Compound	Case	Method	Remark	O 1s binding energy shift without final-state effects, relative to the O average in the defect-free film [eV]	ΔEB(O 1s, initial state) with respect to the same site in the defect-free cell [eV]
amorphous phase of InGaZnO4 (3 K/ps quench)	O atom (bonded to 2 In and 1 Ga; to 2 In, 1 Ga and 1 Zn without the defect; 2.46 Å from the defect) at an O vacancy holding one H (charge +1; as H on metal; the missing O was bonded to 2 In, 1 Ga and 1 Zn; nearest metals In at 2.1 Å, Zn at 2.2 Å, Ga at 2.2 Å, In at 2.8 Å and Ga at 3.3 Å)	r2SCAN	not checked against measurements; a learned potential made the glass; includes a lasting rearrangement of the glass; without the cell's charged background, about 0.2 eV higher per unit of positive charge; with the core hole its sign may differ	-0.68	-0.17